Formula & Symmetry & Functional & Remark & Enthalpy of mixing ΔH$_{mix}$ from the R$\bar{3}$ end members TlGaF$_{6}$ and TlGaCl$_{6}$ [meV atom⁻¹] \\
\hline
GaTlCl$_{2}$F$_{4}$ & C2/m, #12 & rev-vdW-DF2 & doubtful: it includes the strain energy of another functional's geometry & 8.621 \\